interstitial O near the interface of amorphous Al2O3 on amorphous InGaZnO4 (4.4 Å into the amorphous InGaZnO4 from interface 1, bonded to 2 O at charge +2, bonded to 2 Ga + 1 Zn at charge -2) was studied in r²SCAN (remark: one site in one model; one charge is only metastable; the glass itself may hold the carrier; the defect moves or rebonds away from this site; its depth differs with its charge; the same calculation in HSE06 missed its lab check), where its thermodynamic transition level ε(+1/0) relative to the valence band maximum of amorphous InGaZnO4 equals -0.07 eV.